Computed values

VASP (PBEsol) predicts that a crystal of WSe₂ grown at anion share 0.65 and a temperature of 900 °C, with niobium doping of 10^20.7 per cm³ (remark: in holes, at the solubility limit) has a log10 of the doping limit per cm³ of 21.12.

VASP (PBEsol with hybrid band edges) predicts that beryllium-doped AlP containing 45 mol% GaP, with a dopant concentration of 10^20.3 cm⁻³, after growth in 10^−1 bar of hydrogen at 950 °C and anion share 0.6 followed by annealing at 475 °C (remark: in holes, at the solubility limit) has a log10 of the doping limit per cm³ of 18.13.

Our DFT code (r2SCAN) predicts that beryllium-doped BAs with a dopant concentration of 10^18.78 cm⁻³, annealed at 700 °C after growth at 700 °C, an anion share of 0.5 and a hydrogen partial pressure of 10^−1 bar (remark: in holes, at the solubility limit) has a log10 of the doping limit per cm³ of 19.00.

VASP (PBEsol with hybrid band edges) predicts that BP, doped with 10^19.8 cm⁻³ Be, grown at 1100 °C with anion share 0.45 (remark: in holes, at the solubility limit) has a log10 of the doping limit per cm³ of 18.71.

VASP (PBEsol with hybrid band edges) predicts that a crystal of WS₂ grown at anion share 0.6 and a temperature of 900 °C, with niobium doping of 10^20.7 per cm³ (remark: in holes, at the solubility limit) has a log10 of the doping limit per cm³ of 19.66.

VASP (PBEsol) gives WS2 with 5% MoS2, doped with 10^20.25 cm⁻³ Nb, grown at 900 °C with anion share 0.7 (remark: in holes, at the solubility limit) a log10 of the doping limit per cm³ of 20.75.

Our DFT code (r2SCAN) gives beryllium-doped GaP with a dopant concentration of 10^17.7 cm⁻³, annealed at 500 °C after growth at 900 °C, an anion share of 0.45 and a hydrogen partial pressure of 10^−2 bar (remark: in holes, at the solubility limit) a log10 of the doping limit per cm³ of 20.14.

Our DFT code (r2SCAN) gives a crystal of SnSe grown at anion share 1 and a temperature of 550 °C, with sodium doping of 10^19.45 per cm³ (remark: in holes, at the solubility limit) a log10 of the doping limit per cm³ of 20.47.

VASP (PBEsol) gives 4H-SiC:Al ([Al] = 10^20.7 cm⁻³, growth temperature 2200 °C, anion share 0.9) (remark: in holes, at the solubility limit) a log10 of the doping limit per cm³ of 20.69.

VASP (PBEsol with hybrid band edges) predicts that phosphorus-doped ZnTe with a dopant concentration of 10^16.8 cm⁻³, annealed at 400 °C after growth at 750 °C, an anion share of 0.15 and a hydrogen partial pressure of 10^0 bar (remark: in holes, at the solubility limit) has a log10 of the doping limit per cm³ of 18.85.

VASP (PBEsol with hybrid band edges) predicts that a crystal of GaAs grown at anion share 1 and a temperature of 550 °C, with zinc doping of 10^19.7 per cm³ (remark: in holes, at the solubility limit) has a log10 of the doping limit per cm³ of 19.30.

VASP (PBEsol with hybrid band edges) predicts that a 4H-SiC crystal grown in hydrogen (10^0 bar, 1525 °C, anion share 0.8) with Ga incorporated at 10^18.5 cm⁻³ (remark: hydrogen from H2 or its compound with the anion, whichever gives it the lower chemical potential; in holes, at the solubility limit) has a log10 of the doping limit per cm³ of 15.02.

VASP (PBEsol with hybrid band edges) predicts that a crystal of GaAs grown at anion share 0.56 and a temperature of 900 °C, with beryllium doping of 10^18.5 per cm³ (remark: in holes, at the solubility limit) has a log10 of the doping limit per cm³ of 20.16.

Our DFT code (r2SCAN) predicts that CuGaSe2, doped with 10^20.2 cm⁻³ N, grown at 950 °C with anion share 0 and copper share 0.4 (remark: in holes, at the solubility limit) has a log10 of the doping limit per cm³ of 20.49.

HSE06 defect energies in mass action gives WS2 with 10% WSe2, doped with 10^20.56 cm⁻³ Nb, grown at 1100 °C with anion share 0.77 and 10^−4 bar of hydrogen, annealed at 550 °C (remark: hydrogen from H2 or its compound with the anion, whichever gives it the lower chemical potential; in holes, at the solubility limit) a log10 of the doping limit per cm³ of 20.68.

Our DFT code (r2SCAN) predicts that a crystal of GaSe grown at anion share 0 and a temperature of 600 °C, with beryllium doping of 10^17.5 per cm³ (remark: in holes, at the solubility limit) has a log10 of the doping limit per cm³ of 16.44.